First-principles data

r2SCAN predicts that hexagonal VSe [P6_3/mmc] (remark: with a line 89% as strong at 258 cm⁻¹) has a frequency of the strongest infrared line of 204 cm⁻¹.